DFT results

crystal; symmetry; case; functional; remark; result; expt.
Au2CuSn3; P6_3/mcm; +3% (0001) biaxial strain; PBEsol; doubtful; "min. Cu–1NN distance 2.654 Å; maximum first-shell Cu–neighbour separation r_max 2.726 Å"; -
AlB2N3; R32; at 0.5 gigapascals; r2SCAN+rVV10; -; hole effective mass (harmonic mean over directions) 0.904 mₑ; -
GeNiTiV; Pmn2_1; -; PET-OMat-S (machine-learned potential); -; "arithmetic mean of the Voigt and Reuss shear moduli 46.64 GPa; VRH Young's modulus 126.5 GPa; polycrystalline Poisson's ratio ν (Hill average) 0.356; polycrystalline longitudinal sound velocity 5.510 km s⁻¹; isotropic aggregate VS 2.608 km s⁻¹; Debye temperature (elastic) 363.1 K"; -
AsSSbTe2; -; 2D sheet; MACE-MPA-0 (machine-learned potential); -; lowest ω_opt(Γ) (< 0 if imaginary) -88.39 cm⁻¹; -
NaCl-type HLi; -; +2% (001) biaxial strain; GLLB-SC; -; computed band gap 6.04 eV; -
Mo3W; P2/m; uniaxial [100] strain of +3%; PBEsol; -; computed band gap 0.00 eV; -
Y2Mn2O7; Fd-3m; spins alternating (001) planes; PBEsol+U; doubtful: it includes the strain energy of another functional's geometry; E − EFM (FM-initialized reference) -174.6 meV per Mn atom; -
FeNi4Pd2Pt; P4mm; uniaxial [001] strain of +1.5%; PBE; -; "a-axis length 3.728 Å; c-axis lattice parameter 7.420 Å; ρ 11.25 g/cc; mean NN distance 2.551 Å; min. Pt–1NN distance 2.589 Å; maximum first-shell Pt–neighbour separation r_max 2.790 Å"; -
AsBrCaMg; Pmm2; -; PBE; -; bulk elastic modulus 24 GPa; -
rhombohedral F3Ni; R-3c; -; WC; -; maximum local spin moment 0.805 Bohr magnetons; -
zinc-blende GaP; F-43m; -; PBEsol; -; "arithmetic mean of the Voigt and Reuss shear moduli 53.22 GPa; VRH Young's modulus 132.0 GPa; elastic stiffness c11 134.4 GPa; elastic stiffness c12 59.59 GPa; elastic stiffness c44 67.39 GPa"; shear modulus 56.5 GPa, Young's modulus 140 GPa, C11 141.2 GPa (single crystal, 300 K), C12 62.53 GPa (single crystal, 300 K), C44 70.3 GPa (298 K)
Co2HfSi2; I4/mmm; -; PET-OMAD-S (machine-learned potential); -; atomic volume 13.0 Å³/atom; -
HfNb; Cmmm; -; PBE; -; heat of formation 0.13 eV/atom; -
Ba2O6TiZr; P4/mmm; -; PBE; -; computed minimum direct energy gap 2.355 eV; -
Cd4STe7Zn4; Cm; -; PBE; -; "min. Zn–1NN distance 2.409 Å; maximum first-shell Zn–neighbour separation r_max 2.742 Å"; -
HfZrCN; R3m; -; r2SCAN; -; "density of states within about 0.2 eV of the Fermi energy 0.227 states/eV per atom; average Fermi velocity 9.011 10⁵ m/s"; -